RPBE run on AuCu3-type LaPb3, (111) facet, 11.5 Å film (remark: doubtful: it includes the strain energy of another functional's geometry) finished: surface energy = 0.35 J/m²